When BeMg$_2$Zn$_2$Te$_5$ (#160) is calculated with HSE06, the theoretical smallest direct gap is 2.590 eV and the hole mass (harmonic mean over directions) is 0.336 m_e.